Computed values

r2SCAN molecular dynamics run on F-modified Si(100) (13.5 F nm⁻² added to the bare p(2×2) buckled-dimer reconstruction), one impact of a neutral 50 eV Ar atom, incident along the normal, aimed at a point 0.1 Å from the middle of the widest gap between the top atoms, trajectory axis 1.44 Å from F sitting 0.5 Å below the top and 0.89 Å from Si sitting 3.5 Å below the top, slab temperature 0 K (remark: one trajectory, not a mean) finished: nearest approach of the impinging particle to any fluorine atom = 1.71 angstrom, nearest approach of the impinging particle to any silicon atom = 1.41 angstrom, maximum Si recoil energy in the slab = 28.55 eV, maximum F recoil energy in the slab = 3.38 eV